Simulation summary

γ-Y2Si2O7 in P21/c, N on O's site, site 2a at 0 0 0 / r2SCAN with HSE06 band edges / trap level E$_t$ − E$_v$ (0/+): 1.35 eV / trap depth E$_c$ − E$_t$ (0/+): 5.37 eV / trap level E$_t$ − E$_v$ (-/0): 2.78 eV / trap depth E$_c$ − E$_t$ (-/0): 3.94 eV
trigonal Bi$_2$Ca$_2$Se$_5$ in P$\bar{3}$m1, Li$_{Ca}$ defect / r2SCAN+rVV10 with HSE06 band edges / trap level E$_t$ − E$_v$ (-/0): 0.01 eV / trap depth E$_c$ − E$_t$ (-/0): 1.43 eV
4H-SiC in P6$_3$mc, Sc$_{Si}$–Sc$_{Si}$ / r²SCAN (remark: at or just beyond a band edge in HSE06) / trap level E$_t$ − E$_v$ (0/+): -0.24 eV
AlN, Ge$_{Al}$–V$_{Al}$ / HSE / trap level E$_t$ − E$_v$ (+/2+): 0.25 eV / trap depth E$_c$ − E$_t$ (+/2+): 5.35 eV / trap level E$_t$ − E$_v$ (0/+): 1.39 eV / trap depth E$_c$ − E$_t$ (0/+): 4.20 eV / trap level E$_t$ − E$_v$ (-/0): 2.00 eV / trap depth E$_c$ − E$_t$ (-/0): 3.59 eV
tetragonal TiMg$_3$SrN$_4$ in I4$_1$/a, Al$_{Mg}$ defect, site 16f at 0.02 0.41 0.06 / HSE / trap level E$_t$ − E$_v$ (0/+): 3.22 eV / trap depth E$_c$ − E$_t$ (0/+): 0.37 eV / trap level E$_t$ − E$_v$ (-/0): 3.43 eV / trap depth E$_c$ − E$_t$ (-/0): 0.17 eV
hexagonal La$_2$O$_3$, N$_{O}$–Si$_{La}$ / HSE / trap level E$_t$ − E$_v$ (2+/3+): 2.00 eV / trap depth E$_c$ − E$_t$ (2+/3+): 3.31 eV / trap level E$_t$ − E$_v$ (0/2+): 2.10 eV / trap depth E$_c$ − E$_t$ (0/2+): 3.21 eV / trap level E$_t$ − E$_v$ (2-/0): 4.74 eV / trap depth E$_c$ − E$_t$ (2-/0): 0.57 eV
orthorhombic PdCuBiSe$_3$ in P2$_1$2$_1$2$_1$, H$_{i}$ defect / r2SCAN with HSE06 band edges (remark: further charges may be stable) / trap level E$_t$ − E$_v$ (-/+): 0.93 eV / trap depth E$_c$ − E$_t$ (-/+): 0.07 eV
Ho2Si4CN6 in P21/c, N on C's site / HSE (remark: 4f levels left out) / trap level E$_t$ − E$_v$ (-/+): 3.86 eV / trap depth E$_c$ − E$_t$ (-/+): 0.57 eV
chalcopyrite MgSiAs$_2$, Si$_{Mg}$ defect / HSE / trap level E$_t$ − E$_v$ (+/2+): 1.04 eV / trap depth E$_c$ − E$_t$ (+/2+): 0.77 eV / trap level E$_t$ − E$_v$ (0/+): 1.27 eV / trap depth E$_c$ − E$_t$ (0/+): 0.54 eV
monoclinic V$_2$O$_9$Se$_2$ in P2$_1$/c, vanadium interstitial / HSE (remark: further charges may be stable) / trap level E$_t$ − E$_v$ (4+/5+): 0.06 eV / trap depth E$_c$ − E$_t$ (4+/5+): 3.24 eV / trap level E$_t$ − E$_v$ (3+/4+): 0.83 eV / trap depth E$_c$ − E$_t$ (3+/4+): 2.47 eV / trap level E$_t$ − E$_v$ (2+/3+): 1.42 eV / trap depth E$_c$ − E$_t$ (2+/3+): 1.89 eV
Ca2Mg2GeSi in P4mm, Si vacancy / r2SCAN with HSE06 band edges (remark: further charges may be stable) / trap level E$_t$ − E$_v$ (+/2+): 0.45 eV / trap depth E$_c$ − E$_t$ (+/2+): 0.04 eV / trap level E$_t$ − E$_v$ (0/+): 0.48 eV / trap depth E$_c$ − E$_t$ (0/+): 0.01 eV
CaSc2TiO6 in R3, Zr on Sc's site, site 3a at 0 0 0.22 / HSE (remark: further charges may be stable) / trap level E$_t$ − E$_v$ (0/+): 4.18 eV / trap depth E$_c$ − E$_t$ (0/+): 1.03 eV